Calculated properties

Formula & Space group & System & Method & Remark & Result \\
\hline
AgIn$_{0.25}$Ga$_{0.75}$Te$_{2}$ & I-42d & random solid solution & r2SCAN+rVV10 & - & volume 31 Å^3/atom \\
BaGeTeO$_{6}$ & P-6c2 & K on the Ba site (K$_\text{Ba}$), Δμ at the growth limit of lowest defect ΔH$_{f}$ & r2SCAN with HSE06 band edges & - & defect formation energy at the valence band maximum (q = 0) 1.91 eV; defect formation energy at the valence band maximum (q = -1) 3.07 eV \\
ordered PbZr$_{0.5}$Ti$_{0.5}$O$_{3}$ (110) & P4mm & terminated by a half layer of Pb$_{2}$O$_{2}$, with ZrTiO$_{4}$ beneath, from the bulk band edges & hybrid DFT (HSE06) & - & conduction band minimum below the vacuum level 2.7 eV \\
BaSnSi3O9 & P-6c2 & Al on Sn's site & r2SCAN with HSE06 band edges & further charges may be stable & number of unpaired electrons in the 0 charge state 1; number of unpaired electrons in the -1 charge state 0.00 \\
Ga27As26N & P1 & O on As's site, site 1a at 0.87 0.5 0.22 & r2SCAN with HSE06 band edges & further charges may be stable & (+/-) defect level above the top of the valence band 0.80 eV; (+/-) defect level below the bottom of the conduction band 0.27 eV \\
Heusler Ni2MnGe & Fm-3m & (100) surface, ending in half a plane of Ni over MnGe & DFT (r2SCAN) & - & local magnetic moment of the topmost Ni atoms 0.43 Bohr magnetons \\
BaSrPt & P3m1 & - & r2SCAN+rVV10 & - & ΔH$_{f}$ -0.6 eV per atom \\
Yb$_{3}$Pd & Pnma & dilute Sn dopant & DFT (r2SCAN) & it replaces Pd & E$_{sol}$ at the solubility limit 0.90 eV; relaxation volume ΔV$_{rel}$ 16.2 Å³ per solute atom \\
La3FeO7 & Cmcm & (001) surface, ending in half a plane of LaFe over 2 O & DFT (r2SCAN) & - & mean of the two principal surface stresses (tension positive) -1.2 N/m \\
SrRu$_{3}$O$_{12}$ (01-12) & R3c & O-terminated, with O beneath and, on the other side, O-terminated, with RuO beneath & DFT (r2SCAN) & - & average surface energy 0.094 J/m²; azimuthally averaged mean surface stress (tensile > 0) 0.0 N/m \\
Hf2Cr2C3 & C2/m & (100) surface, ending in C over Hf & DFT (r2SCAN) & - & E$_{vac}$ − E$_{F}$ 5.1 eV \\
ZnTa$_{2}$N$_{4}$ (110) & Fd-3m & terminated by a half layer of N, with a half layer of Ta, a half layer of N and ZnTaN$_{2}$ beneath & DFT (r2SCAN) & - & offset of occupied surface levels above the VB edge 0.16 eV; mean of the two principal surface stresses (tension positive) -1.9 N/m \\